Computed values

Within r2SCAN on r2SCAN+rVV10 geometries, a free-standing (112) slab of tetragonal (P42/nmc) Hf0.5Zr0.5O2 with 12 cation layers (indexed on a 3.6 × 3.6 × 5.2 Å cell, Hf and Zr in alternate planes, bare) (remark: not checked against measurements) is found to have a parent-crystal ΔE vs. bulk monoclinic (P21/c) of 114.1 meV per cation.

Within HSE06 on r2SCAN+rVV10 geometries, a free-standing (001) film of 6 cation layers cut from tetragonal (P42/nmc) ZrO2 (indexed on a 3.6 × 3.6 × 5.2 Å cell, with 2 H2O taken up on each face per 26 Å² cell) (remark: not checked against measurements) is found to have a parent-crystal ΔE vs. bulk monoclinic (P21/c) of 95.3 meV per cation.

Within r2SCAN+rVV10, a free-standing (001) slab of tetragonal (P42/nmc) HfO2 with 6 cation layers (indexed on a 3.6 × 3.6 × 5.2 Å cell, with 1 × (O added as a peroxide) on each face per 25 Å² cell) (remark: not checked against measurements) is found to have a parent-crystal ΔE vs. bulk monoclinic (P21/c) of 127.8 meV per cation.